Computed values

Within r2SCAN ΔSCF on r2SCAN+rVV10 geometries, a surface Mg atom (bonded to H and 5 O; level with the adsorbate-free surface's top heavy atom) beside intact adsorbed SiH2(NEt2)2 on bare MgO(100) (coverage 0.57 per nm²) (remark: its lab check passed, but had no case like this) is found to have a Mg 2p3/2 binding energy shift relative to the substrate peak of 0.55 eV, an initial-state contribution to the substrate-referenced magnesium 2p3/2 binding-energy shift of 0.48 eV and a relaxation contribution to the Mg 2p3/2 chemical shift with respect to the substrate peak of 0.07 eV.